Simulation summary

PBEsol on r2SCAN geometries run on rhenium in place of an tantalum atom in amorphous Ta4N5, arithmetic mean over sites (remark: not checked against measurements; a learned potential made the glass; sites were chosen for an easy hop of the host's atom) finished: binding energy to a neighboring Ta vacancy (positive = attractive) = -0.27 eV, E_m into a neighbouring V_Ta = 1.34 eV, excess activation energy of vacancy-mediated hopping over Ta's own (hop barrier difference less vacancy binding) = 0.35 eV
RPBE on r2SCAN geometries run on Al on Ta's site in amorphous TaC, mean over sites (remark: not checked against measurements; a learned potential made the glass; some hops don't start from their lowest state; only 2 sites gave a value; sites were chosen for an easy hop of the host's atom) finished: binding energy to a neighboring Ta vacancy (positive = attractive) = -0.03 eV, excess activation energy of vacancy-mediated hopping over Ta's own (hop barrier difference less vacancy binding) = -1.13 eV
PBEsol on r2SCAN geometries run on molybdenum in place of an tantalum atom in amorphous Ir45Ta55, arithmetic mean over sites (remark: not checked against measurements; a learned potential made the glass; only 2 sites gave a value; sites were chosen for an easy hop of the host's atom) finished: binding energy to a neighboring Ta vacancy (positive = attractive) = -0.49 eV, E_m into a neighbouring V_Ta = 0.84 eV
DFT (r2SCAN) run on Mg on Ta's site in amorphous Ta4N5, mean over sites (remark: not checked against measurements; a learned potential made the glass; some hops differ from the host atom's; only 2 sites gave a value; sites were chosen for an easy hop of the host's atom) finished: binding energy to a neighboring Ta vacancy (positive = attractive) = -0.19 eV, excess activation energy of vacancy-mediated hopping over Ta's own (hop barrier difference less vacancy binding) = -0.76 eV